Computed values

We ran PBEsol+SOC on RbMnSb (space group P4/nmm) (on the lattice of RbMnBi) and found that its net magnetization is 1.44 μ_B/atom.

We ran TASK on rhombohedral ordered Mg₁.₅Zn₀.₅VO₄ (space group No. 166) and found that its net magnetization is 0.14 μ_B/atom.

When orthorhombic Co₆PtNi (space group No. 25) is calculated with DFT-LDA, the net magnetization is 1.34 μ_B/atom.

We ran hybrid DFT (HSE06) on UWB4 (space group Cmmm) and found that its net magnetization is 0.28 μ_B/atom.